First-principles data

spinel CrTiCuS₄ in Imma by SevenNet-0 (machine-learned potential) -> energy of mixing from CuTi2S4 and CuCr2S4 in the Fd-3m structure -8.920 meV/atom